With HSE06 on r²SCAN+rVV10 geometries, we obtain for monoclinic (P21/c) HfO2 with La on 12.5% and Ge on 6.25% of cation sites and compensating vacancies on 3.12% of O sites (unstressed, disorder represented by a single Hf26La4Ge2O62 quasirandom cell) (remark: not checked against measurements; the polar phase is strongly distorted; the monoclinic phase is strongly distorted) a HOMO energy relative to the polar Pca2_1 phase, anion-aligned of -0.03 eV and a ΔE_CBM vs polar Pca21 phase (anion alignment) of -0.35 eV.
With HSE06 on r²SCAN+rVV10 geometries, we obtain for indium and tantalum co-doped Hf0.5Zr0.5O2, antipolar orthorhombic phase (Pbca), at 6.25% and 6.25% of cation sites, respectively (unstressed, disorder represented by a single Hf14Zr14In2Ta2O64 quasirandom cell) (remark: not checked against measurements) a HOMO energy relative to the polar Pca2_1 phase, anion-aligned of -0.11 eV and a ΔE_CBM vs polar Pca21 phase (anion alignment) of -0.11 eV.
With HSE06 on r²SCAN+rVV10 geometries, we obtain for Pbcn-phase HfO2 with La and Nb substituting 6.25% and 6.25% of the cations, respectively (unstressed, disorder represented by a single Hf28La2Nb2O64 quasirandom cell) (remark: not checked against measurements) a HOMO energy relative to the polar Pca2_1 phase, anion-aligned of -0.28 eV and a ΔE_CBM vs polar Pca21 phase (anion alignment) of 0.18 eV.
With HSE06 on r²SCAN+rVV10 geometries, we obtain for monoclinic (P21/c) Hf0.5Zr0.5O2 with Cr on 6.25% of the cation sites and compensating vacancies on 1.56% of the O sites (stress-free, one quasi-random Hf15Zr15Cr2O63 cell) (remark: not checked against measurements) a HOMO energy relative to the polar Pca2_1 phase, anion-aligned of 0.15 eV and a ΔE_CBM vs polar Pca21 phase (anion alignment) of -0.26 eV.
With HSE06 on r²SCAN+rVV10 geometries, we obtain for monoclinic Hf0.5Zr0.5O2 (P21/c) alloyed with Si at 9.38% of the metal sites (unstressed, disorder represented by a single Zr15Hf14Si3O64 quasirandom cell) (remark: not checked against measurements; the monoclinic phase is strongly distorted) a HOMO energy relative to the polar Pca2_1 phase, anion-aligned of -0.03 eV and a ΔE_CBM vs polar Pca21 phase (anion alignment) of 0.13 eV.
Calculations on the P21/c monoclinic phase of ZrO2 with Er dopants at 6.25% of cation sites and charge-neutralizing O vacancies at 1.56% of sites (unstressed, disorder represented by a single Zr30Er2O63 quasirandom cell) with HSE06 on r²SCAN+rVV10 geometries (remark: not checked against measurements; 4f levels left out) yield a HOMO energy relative to the polar Pca2_1 phase, anion-aligned of 0.02 eV and a ΔE_CBM vs polar Pca21 phase (anion alignment) of 0.28 eV.
Calculations on the P21/c monoclinic phase of Hf0.5Zr0.5O2 with Gd dopants at 12.5% of cation sites and charge-neutralizing O vacancies at 3.12% of sites (unstressed, disorder represented by a single Hf14Zr14Gd4O62 quasirandom cell) with HSE06 on r²SCAN+rVV10 geometries (remark: not checked against measurements; 4f levels left out) yield a HOMO energy relative to the polar Pca2_1 phase, anion-aligned of -0.02 eV and a ΔE_CBM vs polar Pca21 phase (anion alignment) of -0.10 eV.
With HSE06 on r²SCAN+rVV10 geometries, we obtain for Sn-doped Pbcn ZrO2 (18.8 cat.% Sn) (unstressed, disorder represented by a single Zr26Sn6O64 quasirandom cell) (remark: not checked against measurements) a HOMO energy relative to the polar Pca2_1 phase, anion-aligned of -0.31 eV and a ΔE_CBM vs polar Pca21 phase (anion alignment) of 0.15 eV.
With HSE06 on r²SCAN+rVV10 geometries, we obtain for tetragonal (P42/nmc) HfO2 doped with Si on 6.25% of the cation sites, plus uncompensated vacancies on 1.56% of the O sites (unstressed, disorder represented by a single Hf30Si2O63 quasirandom cell) (remark: not checked against measurements; the tetragonal cell is distorted, and is tetragonal only on average) a HOMO energy relative to the polar Pca2_1 phase, anion-aligned of -0.37 eV and a ΔE_CBM vs polar Pca21 phase (anion alignment) of -0.30 eV.
With HSE06 on r²SCAN+rVV10 geometries, we obtain for monoclinic P21/c ZrO2 co-doped with La (3.12%) and Ta (3.12%) on the cation sublattice (unstressed, disorder represented by a single Zr30LaTaO64 quasirandom cell) (remark: not checked against measurements) a HOMO energy relative to the polar Pca2_1 phase, anion-aligned of -0.04 eV and a ΔE_CBM vs polar Pca21 phase (anion alignment) of -0.12 eV.
With HSE06 on r²SCAN+rVV10 geometries, we obtain for the antipolar Pbca phase of ZrO2 with 12.5% of the cations replaced by Gd, another 6.25% by Ge and 3.12% of the O atoms removed for charge compensation (unstressed, disorder represented by a single Zr26Gd4Ge2O62 quasirandom cell) (remark: not checked against measurements; the polar phase is strongly distorted; 4f levels left out) a HOMO energy relative to the polar Pca2_1 phase, anion-aligned of -0.05 eV and a ΔE_CBM vs polar Pca21 phase (anion alignment) of -0.22 eV.
With HSE06 on r²SCAN+rVV10 geometries, we obtain for Ti-doped antipolar orthorhombic Pbca Hf0.5Zr0.5O2 with 25% of the cation sites occupied by Ti (unstressed, disorder represented by a single Hf12Zr12Ti8O64 quasirandom cell) (remark: not checked against measurements) a HOMO energy relative to the polar Pca2_1 phase, anion-aligned of -0.08 eV and a ΔE_CBM vs polar Pca21 phase (anion alignment) of -0.20 eV.
Calculations on non-polar orthorhombic HfO2 (space group Pbcn) doped with 3.12 cat.% Cd and charge-balanced by oxygen vacancies on 1.56% of oxygen sites (unstressed, disorder represented by a single Hf31CdO63 quasirandom cell) with HSE06 on r²SCAN+rVV10 geometries (remark: not checked against measurements) yield a HOMO energy relative to the polar Pca2_1 phase, anion-aligned of -0.10 eV and a ΔE_CBM vs polar Pca21 phase (anion alignment) of -0.16 eV.
Calculations on the P21/c monoclinic phase of Hf0.5Zr0.5O2 with In dopants at 12.5% of cation sites and charge-neutralizing O vacancies at 3.12% of sites (unstressed, disorder represented by a single Hf14Zr14In4O62 quasirandom cell) with HSE06 on r²SCAN+rVV10 geometries (remark: not checked against measurements) yield a HOMO energy relative to the polar Pca2_1 phase, anion-aligned of -0.04 eV and a ΔE_CBM vs polar Pca21 phase (anion alignment) of 0.33 eV.
Calculations on monoclinic P21/c ZrO2 co-doped with In (3.12%) and Nb (3.12%) on the cation sublattice (unstressed, disorder represented by a single Zr30InNbO64 quasirandom cell) with HSE06 on r²SCAN+rVV10 geometries (remark: not checked against measurements) yield a HOMO energy relative to the polar Pca2_1 phase, anion-aligned of 0.00 eV and a ΔE_CBM vs polar Pca21 phase (anion alignment) of -0.07 eV.
Calculations on Ge-substituted Hf0.5Zr0.5O2 in the antipolar orthorhombic Pbca structure (6.25% of cation sites) with uncompensated vacancies on 3.12% of the O sublattice (unstressed, disorder represented by a single Hf15Zr15Ge2O62 quasirandom cell) with HSE06 on r²SCAN+rVV10 geometries (remark: not checked against measurements) yield a HOMO energy relative to the polar Pca2_1 phase, anion-aligned of -0.03 eV and a ΔE_CBM vs polar Pca21 phase (anion alignment) of 0.06 eV.